DFT results

tetragonal ordered Cs0.5Rb0.5Cl (space group No. 123)
functional: DFT (PBE)
remark: doubtful: it includes the strain energy of another functional's geometry
energy of mixing ΔE_mix (reference states: RbCl and CsCl, both in space group Pm-3m): 8.525 meV/atom